Computed values

## CH₃Br(ads) on Si-terminated TiSi₂(111), C54 phase
rev-vdW-DF2 results
shortest Br–Ti bond length between adsorbate and surface: 2.92 Å
d(C–H) in the adsorbate: 1.09 Å
d(C–Br) in the adsorbate: 1.99 Å